Simulation summary

According to r2SCAN+rVV10, Mo on Zn's site in MgZnSe2 in P-4m2 (an ordered alloy) has a distance between Mo and its nearest neighbor Se in the -1 charge state of 2.61 Å and a displacement of Mo from the lattice site in charge state -1 of 0.54 Å.